First-principles data

With r2SCAN+rVV10, we obtain for Cu2GeTe3 [Imm2] a solar absorptivity of the opaque material of 64 %, a VLT (10 nm film) of 44 %, a spectral extent of optical hyperbolicity of 0.00 eV and an average interband ε₂ between 800 and 2500 nm of 12.
With r2SCAN meta-GGA, we obtain for La₅Ru₃Ga₂ [I2₁3] (remark: metallic, and in good metals electrons carry most of the heat) an electron thermal conductivity ke at room temperature (WF law) of 3.1 W/m-K, a bulk-to-shear modulus ratio of 3.24, a compressional wave velocity of 3.69 km s⁻¹, a transverse elastic wave velocity vt of 1.73 km s⁻¹, a vm of 1.95 km s⁻¹, a Debye temperature θD of 200 K and a κL,min of 0.47 W/m-K.